{"compound": "diamond cubic Si", "space_group": "Fd-3m", "method": "B3LYP", "calculated band gap [eV]": 2.04, "experiment": "band gap 1.17 eV (indirect)"}
{"compound": "ZnMg2O3", "space_group": "#187", "system": "ε = +2.4% along [1-100], all other strain components zero", "method": "HSE06@PBE", "calculated band gap [eV]": 3.42}
{"compound": "ordered Hf0.5Zr0.5Se2", "space_group": "#12", "method": "HSE06@PBE", "remark": "doubtful: the step to a band edge, which was taken from another method's bands, may not hold here", "calculated band gap [eV]": 0.89}
{"compound": "RuTiSr2O6", "space_group": "#123", "system": "3 GPa", "method": "HSE06", "calculated band gap [eV]": 0.00}
{"compound": "ZrGeSiO6", "space_group": "#3", "method": "GLLB-SC", "calculated band gap [eV]": 8.18}
{"compound": "cubic perovskite PbCsF3", "system": "+0.5% [111] uniaxial strain", "method": "PBE", "calculated band gap [eV]": 2.87}
{"compound": "SbNbO4", "space_group": "#65", "system": "8 GPa", "method": "r²SCAN", "remark": "doubtful: the gap is so narrow that the bands may be crossed or inverted", "calculated band gap [eV]": 0.08, "experiment": "SbNbO4 (Pna21) at ambient pressure: band gap 3.1 eV (powder)"}
{"compound": "Ge3Si3N8", "space_group": "Pm", "system": "-1.5% uniaxial strain along [100]", "method": "PBEsol", "calculated band gap [eV]": 3.31}
{"compound": "ZrSi2O6", "space_group": "#21", "system": "+3.6% biaxial strain parallel to (001), zero out-of-plane strain", "method": "PBE", "calculated band gap [eV]": 4.74}
{"compound": "tetragonal SiS2", "system": "+1.6% biaxial strain parallel to (001), zero out-of-plane strain", "method": "PBE", "calculated band gap [eV]": 3.32}
{"compound": "LiNbO3", "space_group": "C2/m", "system": "+1.6% uniaxial strain along [010], other dimensions held", "method": "PBEsol", "calculated band gap [eV]": 3.58, "experiment": "unstrained LiNbO3 (R3c): band gap 4.19 eV (ultraviolet reflectivity)"}
{"compound": "ordered In0.5GaAl0.5O3", "space_group": "#146", "system": "-4.5% isotropic strain within the (0001) plane", "method": "GW (G₀W₀@PBE)", "calculated band gap [eV]": 4.89}
{"compound": "Cu3Al2S6", "space_group": "R3", "method": "r²SCAN", "calculated band gap [eV]": 0.00}
{"compound": "CaAl2HfO6", "space_group": "Imm2", "system": "on the lattice of SrAl2HfO6", "method": "HSE06@PBE", "calculated band gap [eV]": 5.95}
{"compound": "La2O2Te", "space_group": "#139", "method": "r²SCAN", "calculated band gap [eV]": 2.47}
{"compound": "Mg2ZrTiS6", "space_group": "R3", "system": "-3% uniaxial strain along [11-20], other dimensions held", "method": "optB86b-vdW", "calculated band gap [eV]": 0.91}